DFT results

Y2Sc2InN5 (space group I4mm) ((001) in-plane biaxial strain of -1%) was studied in DFT-PBEsol (remark: doubtful), where its maximum distance from N to its first-shell neighbors equals 2.641 angstrom.
Sb4N3F3 (space group C2/m) (P = 12 GPa) was studied in DFT-PBEsol, where its maximum distance from N to its first-shell neighbors equals 2.894 angstrom and its dilatation ΔV/V equals -14.83 %.
TaW3N4 (space group Amm2) ((001) in-plane biaxial strain of +1%) was studied in DFT-PBE, where its maximum distance from N to its first-shell neighbors equals 2.248 angstrom and its ε⊥ (normal to the (001) plane) equals -0.672 %.
AlB5N6 (space group Amm2) (P = 4.5 GPa) was studied in PBE+D3(BJ), where its maximum distance from N to its first-shell neighbors equals 1.535 angstrom and its dilatation ΔV/V equals -9.364 %.